Computed values

Within SevenNet-l3i5 (machine-learned potential), Ba1 Hg4 Y2 (space group Immm) is found to have a lowest optical phonon at the zone centre (negative if imaginary) of 25.82 cm⁻¹.
Fe2Mn (space group P-3m1) was studied in MEAM (force field), where its lowest optical phonon at the zone centre (negative if imaginary) equals 143.5 cm⁻¹.
Mn1 Ni2 (space group Cmcm) was studied in MACE-MPA-0 (machine-learned potential) (remark: not the ground state), where its lowest optical phonon at the zone centre (negative if imaginary) equals 87.66 cm⁻¹.
beta-InSe (at 1 gigapascals) was studied in rev-vdW-DF2, where its lowest optical phonon at the zone centre (negative if imaginary) equals 15.78 cm⁻¹.
Co5Pt2 (space group C2/m) was studied in PET-OMat-S (machine-learned potential), where its lowest optical phonon at the zone centre (negative if imaginary) equals 93.65 cm⁻¹.
Within LDA, Bi1 Sc1 Te1 (space group P4/nmm) is found to have a lowest optical phonon at the zone centre (negative if imaginary) of 39.55 cm⁻¹.
La2 Nb1 O6 Sr1 (space group R$\bar{3}$) was studied in SevenNet-l3i5 (machine-learned potential), where its lowest optical phonon at the zone centre (negative if imaginary) equals 89.48 cm⁻¹.
Co6 Ge1 Mn5 (space group Immm) was studied in PBEsol, where its lowest optical phonon at the zone centre (negative if imaginary) equals 130.4 cm⁻¹.
Within GFN1-xTB (tight binding), Pb3 Te4 Zn1 (space group R$\bar{3}$m) is found to have a lowest optical phonon at the zone centre (negative if imaginary) of 53.98 cm⁻¹.
Cu1 Ir3 La2 Zn4 (space group P$\bar{4}$m2) was studied in PET-OMat-S (machine-learned potential), where its lowest optical phonon at the zone centre (negative if imaginary) equals 39.78 cm⁻¹.
BaLaPt (space group P4/nmm) was studied in r²SCAN, where its lowest optical phonon at the zone centre (negative if imaginary) equals 20.23 cm⁻¹.
Ni5 Pd4 Pt1 (space group C2/m) was studied in SevenNet-0 (machine-learned potential), where its lowest optical phonon at the zone centre (negative if imaginary) equals 40.48 cm⁻¹.
Within MACE-MPA-0 (machine-learned potential), Hf1 Sb2 Sr1 (space group R$\bar{3}$m) is found to have a lowest optical phonon at the zone centre (negative if imaginary) of 87.21 cm⁻¹.
Within EAM (force field), Au4 Co1 Cu3 (space group P3m1) is found to have a lowest optical phonon at the zone centre (negative if imaginary) of 24.97 cm⁻¹.
Within SevenNet-0 (machine-learned potential), Ca1 Gd1 S1 Se1 (space group P4mm) (remark: not the ground state) is found to have a lowest optical phonon at the zone centre (negative if imaginary) of 36.12 cm⁻¹.
Within PET-MAD-S 1.6+D3(BJ) (machine-learned potential), C$_{12}$H$_4$I$_4$O$_2$S$_4$ (space group P$\bar{1}$) is found to have a lowest optical phonon at the zone centre (negative if imaginary) of 33.53 cm⁻¹.
Cs3TeO4F (space group I4/mcm) was studied in PBEsol, where its lowest optical phonon at the zone centre (negative if imaginary) equals 26.27 cm⁻¹.
Within SG4, Bi1 Mg1 Sc1 (space group P4/nmm) is found to have a lowest optical phonon at the zone centre (negative if imaginary) of 62.52 cm⁻¹.
Ir7 Pb6 Y4 (space group Im$\bar{3}$m) was studied in PET-OMAD-S (machine-learned potential), where its lowest optical phonon at the zone centre (negative if imaginary) equals 21.93 cm⁻¹.
Within EAM (force field), Co3 Cu2 Ni1 (space group C2/m) is found to have a lowest optical phonon at the zone centre (negative if imaginary) of 126.8 cm⁻¹.
Within PET-OMAD-S+D3(BJ) (machine-learned potential), C$_6$H$_4$BCl$_3$N$_2$Se (space group C2/m) (at 6 gigapascals) is found to have a lowest optical phonon at the zone centre (negative if imaginary) of 83.45 cm⁻¹.
Within PET-MAD-S 1.6 (machine-learned potential), As1 Ga5 N3 P1 (space group R3m) is found to have a lowest optical phonon at the zone centre (negative if imaginary) of 52.21 cm⁻¹.
tetragonal CHN (at 0.5 gigapascals) was studied in HSE06+D3, where its lowest optical phonon at the zone centre (negative if imaginary) equals 225.1 cm⁻¹.
Within r²SCAN, Mg2 Sr1 Zn2 (space group I4/mmm) is found to have a lowest optical phonon at the zone centre (negative if imaginary) of 100.5 cm⁻¹.